First-principles data

According to PBE, Ni3Si (Pm-3m) (under biaxial strain of +3.6% in the (111) plane, other dimensions fixed) has a mean Fermi velocity of 1.611 10⁵ m/s, an energy relative to the unstrained cell of 44.84 meV/atom and a mean in-plane stress, positive in tension of 16.54 GPa.

According to PBEsol, NiIrTi2Si4 (Pm) has a mean distance from the Ni site to its 7 nearest neighbours of 2.491 Å.

According to PBE, AsAlO3 (R3m) (at 1.5 GPa) has a hole mass (harmonic mean over directions) of 1.431 m_e.

At the PBE level, FeAuOS (Cmme) (fixed AuFeOSe cell) shows a mean distance to the nearest neighbour of 2.333 Å and a mean distance from the S site to its 13 nearest neighbours of 3.132 Å.

According to EAM (force field), Al2CuNi (P2/m) (remark: doubtful: it relaxed to a cell whose proportions differ from the given one's by over 8%) has a shear modulus (Hill average) of 29.47 GPa, a Young's modulus (Hill average) of 79.24 GPa, a Poisson's ratio (Hill average) of 0.344, a longitudinal speed of sound in a polycrystal of 4.902 km/s, a transverse speed of sound in a polycrystal of 2.389 km/s and an elastic Debye temperature of 330.3 K.

At the PBEsol level, InGa2P2As (Imm2) (remark: without LO-TO splitting) shows a highest zone-center phonon of 364 cm-1.

According to PBEsol, PbGe2C3 (P3m1) has an elastic Debye temperature of 502.2 K.

According to PBE, ordered Cd0.75Zn0.25O (Pm-3m) has a density of 7.479 g/cm³, a mean distance to the nearest neighbour of 2.348 Å, a lattice constant a of 4.697 Å and a mean distance from the Cd site to its 6 nearest neighbours of 2.348 Å.